With DFT-r2SCAN, we obtain for VMnCo4Ga2 (space group R-3m) (-1.5% biaxial strain in the (0001) plane) a unit cell dimension a of 3.976 Å, a unit cell dimension c of 40.23 Å, a density ρ of 8.702 g/cc, a mean nearest-neighbor separation of 2.424 Å, a d_min(V–first shell) of 2.410 Å and a maximum first-shell bond length around vanadium of 2.534 Å.
With r2SCAN+rVV10, we obtain for HfSnTe₄ (hafnium tin telluride) (space group Cmc2₁) a unit cell dimension a of 4.060 Å, a b lattice parameter of 16.43 Å, a unit cell dimension c of 11.45 Å, a density ρ of 7.025 g/cc and a mean nearest-neighbor separation of 2.833 Å.
Calculations on UPdGa (space group P-62m) with DFT-PBEsol yield a unit cell dimension a of 6.763 Å, a unit cell dimension c of 4.193 Å, a density ρ of 12.42 g/cc and a mean nearest-neighbor separation of 2.727 Å.
Calculations on intermetallic CrMnPt₆ (space group P4/mmm) (-1% (110) biaxial strain) with DFT-r2SCAN yield a unit cell dimension a of 3.910 Å, a unit cell dimension c of 7.722 Å, a density ρ of 17.97 g/cc, a mean nearest-neighbor separation of 2.737 Å, a d_min(Pt–first shell) of 2.737 Å and a maximum first-shell bond length around platinum of 2.793 Å.